The reaction O-Hf(NEtMe)3* + H2Se → O-Hf(NEtMe)2(SeH)* + HNEtMe (co-reactant's ligand exchange; following O-H* + Hf(NEtMe)4 → O-Hf(NEtMe)3* + HNEtMe; the grafted Hf is bonded to one O and one OH of the surface) on hydroxylated α-cristobalite SiO2(101) with 4.9 single silanols per nm² (1.63 nm² cell) was studied in transition-state theory on ωB97M-V//r²SCAN+rVV10 (remark: r2SCAN+rVV10 missed its lab check on barriers; a lower path may exist), where its log10 of the reaction rate per free site in s⁻¹ from the gas at 1 Torr and 100 °C equals -2.7, its log10 of the reaction rate per free site in s⁻¹ from the gas at 1 Torr and 200 °C equals -1.8, its log10 of the reaction rate per free site in s⁻¹ from the gas at 1 Torr and 300 °C equals -1.1, its log10 of the reaction rate per free site in s⁻¹ from the gas at 1 Torr and 400 °C equals -0.6, its log₁₀ of the first-order rate constant for reaction from the adsorbed state, in s⁻¹, at 100 °C equals 2.4 and its log₁₀ of the first-order rate constant for reaction from the adsorbed state, in s⁻¹, at 200 °C equals 4.4.
The etch step ClF(g) → Cl (on the site's own Si) + F (on the site's own Si), with the surface's Si-Si (the named bond) and Si-F parted (the first reaction of ClF near the Si-Si back bond of (*Si)3SiF) on Si(111) covered by 1 ML F (one per top Si atom) (1.15 nm² cell) was studied in transition-state theory on RPBE//r²SCAN+rVV10 (remark: r2SCAN+rVV10 missed its lab check on barriers; another bond may react more easily), where its log10 of the reaction rate per free site (s⁻¹) from the gas at 1 Torr and 25 °C equals -11.3, its log10 of the reaction rate per free site (s⁻¹) from the gas at 1 Torr and 250 °C equals -5.1 and its log10 of the reaction rate per free site (s⁻¹) from the gas at 1 Torr and 600 °C equals -1.6.